Within RPBE, ceria (Fm$\bar{3}$m) (C1 fluorite lattice, fully relaxed shear along [110] on the (001) plane) (remark: past the first instability in r2SCAN) is found to have a true shear stress (at 24.5% shear strain) of 6.60 GPa and a true shear stress (at 28% shear strain) of 6.38 GPa.

IrTa (Pmma) (r2SCAN-relaxed structure, b < c < a) was studied in DFT-HSE06, where its ballistic conductance per area (across the (001) plane) equals 0.707 ×10¹⁵ S/m², its ballistic conductance per area (across the (100) plane) equals 0.610 ×10¹⁵ S/m², its ballistic conductance per area (across the (010) plane) equals 0.955 ×10¹⁵ S/m², its ballistic conductance per area (across the (110) plane) equals 0.953 ×10¹⁵ S/m², its ballistic conductance per area (across the (101) plane) equals 0.707 ×10¹⁵ S/m² and its ballistic conductance per area (across the (011) plane) equals 0.957 ×10¹⁵ S/m².

An O atom (bonded to 2 In and 1 Ga; 3.25 Å from the defect) at an O vacancy (charge 0; the missing O was bonded to 1 In and 2 Zn; nearest metals In at 2.0 Å, Zn at 2.2 Å, Zn at 2.6 Å, Ga at 3.1 Å and Ga at 3.3 Å) in low-density amorphous structure of InGaZnO$_4$ at 4.75 grams per cubic centimetre was studied in HSE06 on r²SCAN geometries (remark: such values missed their lab check; a learned potential made the glass; includes a lasting rearrangement of the glass; the sign means little, as η is near 1), where its quadrupole coupling C_Q of ¹⁷O equals 3.75 MHz.

interstitial O at the coincidence interface of tetragonal MoSi2(110) with Ru(0001) (solute coverage 1 atom per 1.24 nm², 7:19 coincidence cell, 4.2° rotation, Ru strained 1.6% and 1.3%) was studied in DFT-r2SCAN (remark: not checked against measurements; an idealized interface, with no sites tried inside the Ru), where its segregation energy from an interstitial site in bulk MoSi2 (negative if bound) (most stable site) equals -1.62 eV.

Within RPBE + defect scattering theory, Si-site C ($\mathrm{C_{Si}}$) in hafnium monosilicide (Pnma) (remark: not checked against measurements; only the initial slope, as a whole at.% may add far less; spin-orbit coupling would change it) is found to have a residual resistivity in the dilute limit (averaged over directions) of 17.1 μΩ cm per at.%.

Within r²SCAN+rVV10, a C atom (in CH3Zn; bonded to 3 H and Zn) of reacted ZnMe2 (split into CH3Zn (on Ru) and CH3 (on Ru)) on clean Ru(0001) surface (adsorbed at an areal density of 0.99/nm²) (remark: other products may be lower) is found to have a bond length C-H of 1.09 Å, a bond length C-Zn of 1.94 Å and a height above the adsorbate-free surface's top heavy atom of 4.1 Å.

Ti in place of one Si atom 2.3 Å below the Mo/Si-terminated tetragonal MoSi2(110) surface was studied in rev-vdW-DF2 (remark: this method missed its lab check on pure metals), where its substitution energy (Ti taken from solid Ti, Si returned to solid Si) equals 0.56 eV and its segregation energy (from the like site 4.5 Å deep, negative if this site is favored) equals -0.24 eV.

the gas-phase reaction ZrCl3Br → ZrCl2Br + Cl was studied in a collision-limit estimate on ωB97M-V//PBE0-D3(BJ) (remark: not checked against measurements), where its log10 of an upper bound on the high-pressure rate constant in s⁻¹ (200 °C) equals -34.8, its log10 of an upper bound on the high-pressure rate constant in s⁻¹ (300 °C) equals -25.8 and its log10 of an upper bound on the high-pressure rate constant in s⁻¹ (400 °C) equals -19.4.

3C-SiC (F-43m) at a substitutional P doping level of 7.6×10²⁰/cm³ (1.56% of C sites) (periodic dopants in the neutral charge state, lattice vectors of the r2SCAN-relaxed undoped host, spin-orbit effects omitted) was studied in HSE06 on r²SCAN geometries (remark: this method missed its lab check), where its optical effective mass (undoped host with as many electrons in rigid bands) equals 0.335 m_e and its unscreened plasma energy (undoped host with as many electrons in rigid bands) equals 1.76 eV.

Within HSE06 ΔSCF on r²SCAN+rVV10 geometries, a surface Hf atom (bonded to 6 O, and to Cl of the adsorbate; 1.8 Å below the adsorbate-free surface's top heavy atom) beside the adsorbed product of the step O-HfCl3* + H2O → O-HfCl2(OH)* + HCl (earlier: HfCl4 binds at O-H and loses Cl as HCl) on hydroxylated monoclinic HfO2(-111), with 2.3 terminal OH and 2.3 bridging OH per nm² (coverage 0.76 per nm²) (remark: its lab check passed, but had no case like this; its calibration, in a metal, may not carry over; the product may have lower forms; less sure for a transition metal in a compound) is found to have a core-level Hf 4f7/2 binding energy (from the vacuum level of the adsorbate-free surface, calibrated to one measured line) of 21.52 eV.

Within r²SCAN-D4//ωB97X-D3(BJ), dissociative electron attachment to gas-phase Nb(NH$_2$)$_3$ producing Nb(NH$_2$)$_2$⁻ and NH$_2$ (remark: not checked against measurements) is found to have a thermochemical threshold energy at 0 K of 3.53 eV.

the metathesis reaction RhCl(CO)$_2$ + SiH(CH$_3$)$_3$ → RhH(CO)$_2$ + SiCl(CH$_3$)$_3$ in the gas phase was studied in ωB97M-V//ωB97X-D3(BJ), where its Eckart tunneling factor at the highest transition state (100 °C) equals 1, its Eckart tunneling factor at the highest transition state (200 °C) equals 1, its Eckart tunneling factor at the highest transition state (300 °C) equals 1 and its Eckart tunneling factor at the highest transition state (400 °C) equals 1.